Computed values

1. Sn₈AgPd₂ (space group C2/m): r2SCAN meta-GGA principal component of the electric field gradient at the palladium site 2.79 ×10²¹ V/m², Pd quadrupolar asymmetry parameter ηQ 0.44, unsigned quadrupole coupling constant (QCC) of Pd 44.6 MHz, frequency of the uppermost Pd NQR line 12.9 MHz, principal component of the electric field gradient at the silver site 7.32 ×10²¹ V/m², Ag quadrupolar asymmetry parameter ηQ 0.59
2. VSe₂ (space group R3m): r2SCAN+rVV10 principal component of the electric field gradient at the vanadium site -5.51 ×10²¹ V/m², V quadrupolar asymmetry parameter ηQ 0.00, unsigned quadrupole coupling constant (QCC) of V 6.93 MHz, frequency of the uppermost V NQR line 1.49 MHz
3. RuMnSrP₂ (space group I4̄m2): r2SCAN meta-GGA principal component of the electric field gradient at the strontium site -2.92 ×10²¹ V/m², Sr quadrupolar asymmetry parameter ηQ 0.33, unsigned quadrupole coupling constant (QCC) of Sr 21.5 MHz, frequency of the uppermost Sr NQR line 3.55 MHz, principal component of the electric field gradient at the manganese site 3.07 ×10²¹ V/m², Mn quadrupolar asymmetry parameter ηQ 0.93
4. Ga₄Zn₃CuCa₂ (space group P4̄m2): r2SCAN meta-GGA principal component of the electric field gradient at the calcium site 0.99 ×10²¹ V/m², Ca quadrupolar asymmetry parameter ηQ 0.33, unsigned quadrupole coupling constant (QCC) of Ca 0.977 MHz, frequency of the uppermost Ca NQR line 0.207 MHz, principal component of the electric field gradient at the copper site -0.29 ×10²¹ V/m², Cu quadrupolar asymmetry parameter ηQ 0.00
5. Sn₃Ru₂La₃ (space group C2/m): r2SCAN meta-GGA principal component of the electric field gradient at the ruthenium site 17.0 ×10²¹ V/m², Ru quadrupolar asymmetry parameter ηQ 0.42, unsigned quadrupole coupling constant (QCC) of Ru 189 MHz, frequency of the uppermost Ru NQR line 54.8 MHz
6. VCaBaF₇ (space group P2₁/c): r2SCAN+U principal component of the electric field gradient at the barium site 6.97 ×10²¹ V/m², Ba quadrupolar asymmetry parameter ηQ 0.37, unsigned quadrupole coupling constant (QCC) of Ba 39.8 MHz, frequency of the uppermost Ba NQR line 20.3 MHz, principal component of the electric field gradient at the calcium site 2.53 ×10²¹ V/m², Ca quadrupolar asymmetry parameter ηQ 0.37
7. Pd₆Mg₈Sc (space group R3̄): r2SCAN meta-GGA principal component of the electric field gradient at the scandium site 4.24 ×10²¹ V/m², Sc quadrupolar asymmetry parameter ηQ 0.00, unsigned quadrupole coupling constant (QCC) of Sc 22.5 MHz, frequency of the uppermost Sc NQR line 4.83 MHz, principal component of the electric field gradient at the palladium site 5.67 ×10²¹ V/m², Pd quadrupolar asymmetry parameter ηQ 0.02
8. NaBaEuSi3O9 (space group P212121): r2SCAN meta-GGA principal component of the electric field gradient at the sodium site -0.95 ×10²¹ V/m², Na quadrupolar asymmetry parameter ηQ 0.80, unsigned quadrupole coupling constant (QCC) of Na 2.39 MHz, frequency of the uppermost Na NQR line 1.32 MHz, principal component of the electric field gradient at the barium site -7.76 ×10²¹ V/m², Ba quadrupolar asymmetry parameter ηQ 0.65
9. BiCoZr₂ (space group P2₁/m): r2SCAN meta-GGA principal component of the electric field gradient at the cobalt site -4.92 ×10²¹ V/m², Co quadrupolar asymmetry parameter ηQ 0.11, unsigned quadrupole coupling constant (QCC) of Co 49.9 MHz, frequency of the uppermost Co NQR line 10.7 MHz, principal component of the electric field gradient at the bismuth site 7.69 ×10²¹ V/m², Bi quadrupolar asymmetry parameter ηQ 0.80
10. IrV₂N (space group R3m): r2SCAN meta-GGA principal component of the electric field gradient at the nitrogen site 0.48 ×10²¹ V/m², N quadrupolar asymmetry parameter ηQ 0.00, unsigned quadrupole coupling constant (QCC) of N 0.236 MHz, frequency of the uppermost N NQR line 0.177 MHz
11. BaLiK₂Br₅ (space group Cmc2₁): r2SCAN+rVV10 principal component of the electric field gradient at the lithium site -0.077 ×10²¹ V/m², Li quadrupolar asymmetry parameter ηQ 0.99, unsigned quadrupole coupling constant (QCC) of Li 0.075 MHz, frequency of the uppermost Li NQR line 0.043 MHz, principal component of the electric field gradient at the barium site 4.92 ×10²¹ V/m², Ba quadrupolar asymmetry parameter ηQ 0.25
12. VPdCaO₅ (space group P1̄): r2SCAN meta-GGA principal component of the electric field gradient at the calcium site 2.18 ×10²¹ V/m², Ca quadrupolar asymmetry parameter ηQ 1, unsigned quadrupole coupling constant (QCC) of Ca 2.15 MHz, frequency of the uppermost Ca NQR line 0.412 MHz, principal component of the electric field gradient at the vanadium site -3.03 ×10²¹ V/m², V quadrupolar asymmetry parameter ηQ 0.99